Calculated properties

Calculations on In2PSb in P3m1 (+1.5% uniaxial strain along [0001], other dimensions held) with B3LYP (remark: doubtful: the k-mesh, or the interpolation on it, may be too coarse) yield a computed band gap of 0.53 eV.
With PBE, we obtain for Sn3HfF10 in Pmmm a lattice constant a of 3.779 Å, a lattice constant b of 6.878 Å, a lattice constant c of 7.568 Å, a density of 6.117 g/cm³ and a mean distance to the nearest neighbour of 2.338 Å.
Calculations on TaNbN2 (tantalum niobium nitride) in P3m1 with PBEsol yield a density of states within about 0.2 eV of the Fermi level of 0.254 states/eV per atom and a mean Fermi velocity of 3.286 10⁵ m/s.
With PBE, we obtain for Sr2HfSnO6 in P4/mmm a hole mass (harmonic mean over directions) of 1.292 m_e.